Simulation summary

monoclinic B6P5Sb in Cm, neutral point defect Cu_i, 48-atom cell, from the pure elements; DFT (PBEsol); E_f 3.69 eV
HfTiSnS6 in P1; r2SCAN+D3(BJ); direction-averaged hole mass mh (harmonic mean) 0.889 m_0
Y2IrNi in P21/m; r2SCAN+rVV10; DOS within ~0.2 eV of EF 0.545 states/eV per atom
orthorhombic CdZn2O3 in Cmc21; PBEsol+D3 (remark: doubtful: it includes the strain energy of another functional's geometry); ΔEf -1.31 eV/atom
tetragonal KAuTe2 in P4/mbm; r2SCAN meta-GGA; ΔEf -0.62 eV/atom
Sr3Mg9Zn2 in Immm; HSE06 hybrid DFT; DOS within ~0.4 eV of EF 0.483 states/eV per atom
hexagonal Ti3Co2Au3 in P-62m, point defect Cd_Au, 1 in 9; r2SCAN+rVV10; substitution energy 0.60 eV
FeCo2NiPd in P-1; r2SCAN meta-GGA; DOS within ~0.4 eV of EF 0.836 states/eV per atom; degree of spin polarisation around EF -70.34 %; largest single-site spin moment (m_max) 2.914 μB